First-principles data

monoclinic HfO2 (P21/c, no. 14), F_O-N_O, charge -1, spin 1/2, on the O site with 4 Hf at a mean 2.20 Å and the O site with 3 Hf at a mean 2.08 Å, about C1 symmetry, nucleus: Hf with 6 O at 2.07 to 2.28 Å and 1 F at 2.17 Å, with the most spin
functional: PBEsol on HSE06 geometries
Voronoi spin population of the atom: 0.220 electrons

krypton–rhenium neutral-atom pair in isolation, lowest potential curve found, separated-atom asymptote set to zero
functional: scalar-relativistic CCSD(T)
remark: not checked against measurements
interaction energy at a separation of 0.6 Å: 1667.9 eV
interaction energy at a separation of 0.7 Å: 943.7 eV
interaction energy at a separation of 0.8 Å: 568.8 eV
interaction energy at a separation of 0.9 Å: 355.1 eV
interaction energy at a separation of 1 Å: 225.9 eV

CuAl2 (I4/mcm), free-standing 0.95 nm diameter [110] nanowire, 42 atoms per repeat, as Al28Cu14
functional: PBEsol on rescaled r²SCAN geometries
remark: not checked against measurements
per-atom excess energy E_exc vs. bulk (0 K): 0.556 eV atom⁻¹
excess energy per unit nominal surface area at 0 K: 1.47 J/m2

amorphous mixed oxide of indium, gallium and zinc in the atomic proportions 1:3:2, Zn atom (with a share of the trapped electrons; neighbours O at 1.98, 2.02 and 2.10 Å; nearest metal Ga at 2.47 Å; 1.61 Å from the defect) at an O vacancy holding one H (charge -1; as H on metal; the missing O was bonded to 1 Ga and 3 Zn; nearest metals Ga at 1.6 Å, Zn at 1.6 Å, Ga at 2.0 Å, Ga at 3.2 Å and Ga at 3.3 Å)
functional: HSE06 on r²SCAN geometries
remark: such values missed their lab check; a learned potential made the glass; it may ionize in a larger cell; metals trap two of the electrons, and in HSE06 such forms are almost never as stable as charge +1
nuclear quadrupole coupling constant C_Q of ⁶⁷Zn: 26.2 MHz
η (EFG): 0.22

gas-phase reaction Si(CH2Ph)Cl3 → SiCl3 + CH2Ph
functional: r²SCAN-D4//PBE0-D3(BJ)
ΔH_diss(298 K) of the bond: 300.1 kJ/mol

BN (F-43m, no. 216), point defect As_i, charge state +3
functional: r²SCAN + T-matrix
remark: not checked against measurements; the defect's scattering is probably a little low; a weak resonance can come from the cell's size
phonon frequency at the scattering resonance: 7.5 THz

beta-Ga2O3 (C2/m, no. 12), point defect Te_O, O site with 3 Ga ligands, mean bond length 1.91 Å, net spin moment 0 μB when the charge is +4 and 1 μB when it is +3
functional: HSE
remark: the same atoms are lower as another defect; a lower electronic state was found; one charge is never the lowest (negative U); such values missed their lab check
reorganisation energy λ for q = +4, starting at the q = +3 equilibrium geometry: 1.87 eV

4H-CSi, P_C-V_C, 4H polytype, charge +2, spin 1/2, on the quasi-cubic site of C and the quasi-cubic site of C, about C1 symmetry, nucleus: Si with 3 C at 1.87 to 1.91 Å and 1 Si at 2.63 Å, 3.31 Å from the atom with the most spin
functional: HSE
remark: the isotropic part lacks core polarization
²⁹Si HFC Axx (principal value of smallest magnitude): -16.9 MHz
²⁹Si hyperfine parameter A2 (principal values ordered by magnitude): -17.8 MHz
²⁹Si A-tensor eigenvalue of greatest magnitude: -43.2 MHz

initially bare Cu(110), after adsorbing 8.4 Cl per nm², removal of one surface atom as Cu(g), 0.72 nm² cell
functional: r²SCAN+rVV10
remark: not checked against measurements; an upper bound
energy cost of removal at the easiest site found, with any ligands abstracted from the surface: 4.26 eV

MoO2(CH3)Br(ads) → MoO2Br(ads) + CH3(ads) on Mo(111)
functional: optB88-vdW//rev-vdW-DF2
remark: the same calculation in rev-vdW-DF2 missed its lab check
reaction barrier measured from the adsorbed reactant: 0.02 eV

ZB InP, point defect Ta_i
functional: DD-RSH-CAM
remark: a lower state may be missing; spin-orbit coupling matters here, and is left out; less sure for a partly filled d or f shell; a charge may not be stable; this method missed its lab check
(4+/3+) level relative to the valence band maximum: 0.65 eV
(4+/3+) level's depth below the conduction band minimum: 0.80 eV
(3+/2+) level relative to the valence band maximum: 0.66 eV
(3+/2+) level's depth below the conduction band minimum: 0.79 eV

bond-switch-generated a-SiO2 of normal density, one H2 molecule, closest guest–host pair H···O at 2.58 Å, in one cell's bottleneck centred 2.53 Å from the nearest atom of the glass without the guest
functional: PBE0-D3(BJ) on r²SCAN+rVV10 geometries
remark: the same calculation in r2SCAN+rVV10 missed its lab check on average over such films; the glass is a bond-switching model
activation energy of permeability (peak of the lowest-barrier path across the glass, gas-phase reference): 0.03 eV
diffusion energy barrier ΔE_diff (top of the easiest pathway through the glass, with the lowest-energy site as zero): 0.18 eV

ordered Hf0.5Zr0.5O2 (Cmmm, no. 65), point defect W_i
functional: r²SCAN with HSE06 band edges
remark: a lower state may be missing; spin-orbit coupling matters here, and is left out; less sure for a partly filled d or f shell; the host's gap may be too narrow
(0/2-) level relative to the valence band maximum: 4.67 eV
(0/2-) level's depth below the conduction band minimum: 0.63 eV

amorphous In-Ga-Zn oxide (In:Ga:Zn = 10:1:1), O atom (neighbours In at 2.07 Å (which has 5 O), In at 2.14 Å (6 O), In at 2.15 Å (5 O), In at 2.19 Å (6 O)), defect-free, quenched sample 1, 1 eV broadening, energy scale calibrated to ZnO's measured peak
functional: r²SCAN with half a core hole
remark: such values missed their lab check; a learned potential made the glass
O K-edge absorption onset at a cross section of 0.25 Mb: 531.68 eV
O K-edge absorption centroid position in the 528–548 eV window: 539.04 eV
O K-edge XAS peak position (1st of 4 peaks): 533.6 eV
energy of the 2nd of 4 peaks in the O K-edge XANES: 535.6 eV
O K-edge photoabsorption peak location (no. 3 of 4): 537.9 eV
O K-edge XANES peak energy (peak 4 of 4): 540.6 eV

hydrogenated amorphous silicon carbonitride (a-SiCN:H, 39 at.% H, Si36N22C28H54 cell), reaction Si-N + CH3OH → Si-OCH3 + H-N of one molecule with one Si-N bond, single representative site, d(Si–N) = 1.72 Å, attacked Si coordination: 2 N + 2 C, leaving N coordination: 3 Si, ∠Si–N–Si = 113° and 121° to the breaking bond
functional: PBE0-D3(BJ) on r²SCAN+rVV10 geometries
remark: the glass is a bond-switching model; the attacked bond doesn't fully break
calculated electronic gap of the cell at k = 0 in the transition state (TS): 5.48 eV
calculated zone-centre energy gap of the cell at the product geometry: 5.38 eV

the gas-phase dissociative electron attachment e⁻ + CF3CH2I → CF3CHI + H⁻, parent molecule: 1,1,1-trifluoro-2-iodoethane
functional: B2GP-PLYP-D3(BJ)//ωB97X-D3(BJ)
remark: not checked against measurements
thermochemical threshold at 0 K: 3.68 eV

electron ionization of gaseous CHF2CH2 with neutral loss of CHF2 to leave CH2⁺ and 2 free electrons, parent molecule: 2,2-difluoroethyl radical
functional: CCSD(T)//ωB97X-D3(BJ)
remark: not checked against measurements
thermochemical threshold at 0 K: 14.70 eV

Ge-substituted brookite TiO2 (7 Ge replacing Ti per 8 formula units), 1 SQS cell, stress = 0
functional: LDA
remark: the same calculation in r2SCAN+rVV10 missed its lab check; these methods wrongly put other TiO2 phases below rutile; the brookite cell's phonons weren't tested
energy difference ΔE relative to the rutile structure: 146.2 meV per formula unit

amorphous mixed oxide of indium, gallium and zinc in the atomic proportions 4:2:3, O atom (bonded to 2 In, 1 Ga and 1 Zn; 2.82 Å from the defect) at an O vacancy (charge 0; the missing O was bonded to 1 In, 1 Ga and 1 Zn; nearest metals Ga at 1.5 Å, In at 1.7 Å, Zn at 2.3 Å, In at 3.2 Å and Zn at 3.4 Å)
functional: r²SCAN
remark: such values missed their lab check; a learned potential made the glass
¹⁷O quadrupolar coupling constant C_Q: 2.20 MHz
η (EFG): 0.63

AgTi2 (I4/mmm, no. 139), r²SCAN geometry
functional: r²SCAN with spin–orbit coupling
Sharvin conductance per unit area through the (001) plane: 0.593 ×10¹⁵ S/m²
Sharvin conductance per unit area through the (100) plane: 0.431 ×10¹⁵ S/m²
Sharvin conductance per unit area through the (110) plane: 0.451 ×10¹⁵ S/m²
Sharvin conductance per unit area through the (101) plane: 0.444 ×10¹⁵ S/m²
Sharvin conductance per unit area through the (111) plane: 0.465 ×10¹⁵ S/m²

gas-phase dissociative electron attachment e⁻ + PhEt → Ph⁻ + C2H5, parent molecule: ethylbenzene
functional: PBE0-D3(BJ)//ωB97X-D3(BJ)
remark: not checked against measurements
thermochemical threshold at 0 K: 3.28 eV

Σ53 (6-41)[11-2] symmetric tilt grain boundary in CsCl-type RhAl
functional: r²SCAN
largest cavity radius, center to nearest nucleus: 2.25 Å

silicon–cobalt neutral-atom pair in isolation, lowest potential curve found, separated-atom asymptote set to zero
functional: scalar-relativistic LDA
remark: not checked against measurements
interaction energy at a separation of 0.5 Å: 743.5 eV
interaction energy at a separation of 0.6 Å: 427.7 eV
interaction energy at a separation of 0.7 Å: 254.5 eV
interaction energy at a separation of 0.8 Å: 147.5 eV
interaction energy at a separation of 0.9 Å: 84.58 eV
interaction energy at a separation of 1 Å: 48.79 eV

hexagonal GaN, point defect F_N, charge state +2
functional: HSE06 (partly with r²SCAN force constants) + T-matrix
remark: not checked against measurements; the defect's scattering is probably a little low; a weak resonance can come from the cell's size
phonon frequency at the scattering resonance: 3.0 THz

WF6 on the hydroxylated (0001) face of alpha-phase Al2O3 bearing 15.3 bridging OH nm⁻², coverage 0.73 × 10¹⁴ cm⁻², molecular state
functional: RPBE-D3//r²SCAN+rVV10
remark: not checked against measurements; a bond of the surface opens
adsorption energy (negative if bound): -0.45 eV

amorphous mixed oxide of indium, gallium and zinc in the atomic proportions 2:1:3, O atom (bonded to 2 In and 2 Zn; 3.70 Å from the defect) at interstitial H (charge +1; as a hydroxyl; nearest metals Zn at 2.3 Å, Zn at 2.3 Å, Zn at 2.7 Å, Zn at 2.7 Å and Ga at 2.8 Å)
functional: LAK on r²SCAN geometries
remark: such values missed their lab check; a learned potential made the glass
¹⁷O quadrupolar coupling constant C_Q: 1.77 MHz

S-exchanged, initially bare w-ZnO(10-10) (4.5 O nm⁻² replaced), periodic surface cell, 1.34 nm² in area
functional: rev-vdW-DF2//r²SCAN+rVV10
shift of the vacuum level from the unmodified surface, relative to the potential deep in the slab: 0.57 eV

second transition state in the aqueous cleavage of the Si-O bond of Si(OH)3-OB(OH)2 (a cluster model of borosilicate glass) by HF2⁻, 3 further explicit waters, etchant at 1 mol/L, associative path; at this point: H transfer
functional: B3LYP-D4/C-PCM
Si–O distance to the leaving group: 1.861 Å
modulus of the imaginary frequency ωi: 434 cm⁻¹

gaseous Rh(EtCp)(C2H4), name: (ethylcyclopentadienyl)(ethylene)rhodium
functional: ωB97M-V without VV10//ωB97X-D3(BJ)
remark: not checked against measurements
mean static electronic polarisability: 20.5 Å3

gaseous Et2S2, name: diethyl disulfide
functional: CCSD(T)//ωB97X-D3(BJ)
vertical ionization potential: 8.75 eV
adiabatic ionization potential: 7.89 eV
adiabatic electron affinity: 0.20 eV

water attack on cluster-modeled AlN (Al(OH)2(H2O)-NHAl(OH)2(H2O)) with Al-N bond rupture in aqueous solution, hydrolysis in pure water, 3 additional explicit water molecules
functional: r²SCAN-D4/SMD//B3LYP-D4
remark: this method missed its lab check; the metal has fewer neighbors than in many solids, so may react far more easily than its film; the metal may hold too few waters; ωB97M-V's barriers on metals are below measured ones; forms with a further bridge, which can be much lower, were left out
Gibbs free energy barrier at 25 °C (largest rise from the reactants or any preceding minimum): 57.1 kJ/mol
log10 of the Eyring rate constant per bond (s⁻¹) in pure water at 25 °C: 2.8

the reaction cyclo[C(C(CH3)2)CHCHC(CH3)CHCH]* + O* → cyclo[C(C(CH2)(CH3))CHCHC(CH3)CHCH]* + OH* on Ru(10-11)
functional: r²SCAN+rVV10//rev-vdW-DF2
remark: not checked against measurements
reaction energy at infinite separation of the adsorbed species: -0.16 eV